Task: estimate the optPBE-vdW result for orthorhombic Ru4Co2Ge2Si [Amm2] (remark: doubtful: the cell and its end members may not have kept one structure).
Answer: Ru6Ge2Si–Co6Ge2Si mixing energy (P-62m endmembers as reference) -6.385 meV per atom

Q: What does WC give for Co3Ru3Ge2Si [P-62m] (remark: doubtful: it includes the strain energy of another functional's geometry)?
A: The Ru6Ge2Si–Co6Ge2Si mixing energy (P-62m endmembers as reference) is 32.23 meV per atom.